{"formula": "substitutional C on an O site with added H near the amorphous Al₂O₃/amorphous InGaZn₄O₇ interface", "case": "0.3 Å deep in a-Al₂O₃, measured from interface 1", "xc": "HSE06", "remark": "one site in one model; one charge is only metastable; the passivant doesn't stay bonded at the defect; a nearby site is lower; a lower state of another sort isn't counted; includes a wider rearrangement of the stack; an unsure charge correction; this method missed its lab check", "E_t − E_v (+7/+6), a-InGaZn₄O₇ [eV]": 2.62}
{"formula": "an O vacancy with added NH near the interface of amorphous HfO2 on amorphous InGaZn4O7", "case": "0.2 Å into the amorphous HfO2 from interface 1", "xc": "TASK", "remark": "one site in one model; one charge is only metastable; the glass itself may hold the carrier; the passivant doesn't stay bonded at the defect; the defect moves or rebonds away from this site; a nearby site is lower; a lower state of another sort isn't counted; includes a wider rearrangement of the stack; the same calculation in HSE06 missed its lab check", "E_t − E_v (+5/+4), a-InGaZn₄O₇ [eV]": 0.06}